Simulation summary

The (11-20) surface of Ga3B2P3Sb2 (R3m) (3.8 Å film) was studied in DFT (LDA), where its computed band gap equals 1.17 eV.
Within DFT-r2SCAN, a Ca3La2(11-20) slab (R-3m, #166) (3.7 Å film) is found to have a computed band gap of 0.00 eV.
Cs2Cu2CrTe4 (C2/m) was studied in DFT-HSE06, where its computed band gap equals 0.00 eV.
Within DFT-HSE06, the (010) surface of LaCuO3 (Pbcm) (12.6 Å film) is found to have a computed band gap of 2.02 eV.
Within DFT-HSE06, Au4SiGeO6 (P1, #1) is found to have a computed band gap of 1.97 eV.
Li2BrI (Cm, #8) was studied in DFT-HSE06, where its computed band gap equals 5.27 eV.
Within HISS, a ScRu2P2(100) slab (I4/mmm, #139) (7.9 Å film) is found to have a computed band gap of 0.00 eV.
W3Ir2Ni (Amm2) was studied in BEEF-vdW, where its computed band gap equals 0.00 eV.
Within DFT-HSE06, YRhP (I4_1md, #109) is found to have a computed band gap of 0.00 eV.
a KLi2Sb(100) slab (Pmmn, #59) (14.2 Å film) was studied in DFT-HSE06, where its computed band gap equals 1.61 eV.
The (110) surface of IrNi4 (I4/m) (11.9 Å film) was studied in DFT-HSE06, where its computed band gap equals 0.00 eV.
The (001) surface of Zr2IrP (P21/m) (14.1 Å film) was studied in BEEF-vdW, where its computed band gap equals 0.00 eV.
Within DFT-HSE06, the (11-20) surface of CaPtGa (P-6m2) (4.3 Å film) is found to have a computed band gap of 0.00 eV.
Co2SiGe (Cm, #8) was studied in r²SCAN+rVV10, where its computed band gap equals 0.00 eV.
a Ni3Ge4(001) slab (C2/m, #12) (14.0 Å film) was studied in DFT-r2SCAN, where its computed band gap equals 0.00 eV.
Within DFT-HSE06, a Hf3Fe2In(110) slab (P4/mmm, #123) (12.9 Å film) is found to have a computed band gap of 0.00 eV.